| Crystal | Case | Functional | Remark | Result |
|---|---|---|---|---|
| amorphous SiO₂ with a surface OH concentration of 4.1 per nm² | reaction O-H* + O-B(OH)2* → (O)2B(OH)* + H2O (condensation; following O-H* + BCl3 → O-BCl2* + HCl and then O-BCl2* + H2O → O-BCl(OH)* + HCl and then O-BCl(OH)* + H2O → O-B(OH)2* + HCl; the grafted B is bonded to one O of the surface), 1.45 nm² cell | r2SCAN+rVV10 | one patch of a glass that a learned potential made | H-O distance at the transition state (a bond that the reaction forms) 1.28 Å; B-O distance at the transition state (a bond that the reaction forms) 1.60 Å; O-H distance at the transition state (a bond that the reaction breaks) 1.17 Å; B-O distance at the transition state (a bond that the reaction breaks) 1.52 Å; lower bound on the transition state's imaginary frequency 1229 cm-1 |
| hydroxylated α-Al₂O₃(0001) (15.3 bridging OH nm⁻²) | reaction O-H* + O-Al(OiPr)2* → (O)2Al(OiPr)* + iPrOH (later ligand exchange; following O-H* + Al(OiPr)3 → O-Al(OiPr)2* + iPrOH; the grafted Al is bonded to one O and two OH of the surface), 1.37 nm² cell | r2SCAN+rVV10 | - | H-O distance at the transition state (a bond that the reaction forms) 1.15 Å; O-H distance at the transition state (a bond that the reaction breaks) 1.29 Å; Al-O distance at the transition state (a bond that the reaction breaks) 1.96 Å; lower bound on the transition state's imaginary frequency 615 cm-1 |
| bare rutile TiO2(110) | reaction H2S → SH* + H* (dissociative adsorption), 1.15 nm² cell | r2SCAN+rVV10 | sensitive to the slab's thickness | H-O distance at the transition state (a bond that the reaction forms) 1.34 Å; S-Ti distance at the transition state (a bond that the reaction forms) 2.58 Å; H-S distance at the transition state (a bond that the reaction breaks) 1.54 Å; lower bound on the transition state's imaginary frequency 661 cm-1 |
| adsorbate-free TiN(100) | reaction MeOH → OMe* + H* (dissociative adsorption), 1.16 nm² cell | r2SCAN+rVV10 | its electronic state is in doubt | H-O distance at the transition state (a bond that the reaction breaks) 1.26 Å; lower bound on the transition state's imaginary frequency 1059 cm-1 |